| Compound | Symmetry | Case | experiment | Theory | Lattice constant a [Å] | Density [g/cm³] | Mean distance to the nearest neighbour [Å] | Shortest distance from Sc to its first shell of neighbours [Å] | Longest distance from Sc to its first shell of neighbours [Å] | Strain normal to the (111) plane [%] |
|---|---|---|---|---|---|---|---|---|---|---|
| L12 ScAl3 | Pm-3m | +2.4% biaxial strain in the (111) plane | unstrained ScAl3 (Cu3Au type, Pm-3m): a = 4.1 Å; unstrained ScAl3 (Pm-3m): density 3.032 g/cm³ (X-ray density) | DFT (PBEsol) | 4.123 | 2.984 | 2.883 | 2.883 | 2.948 | -1.042 |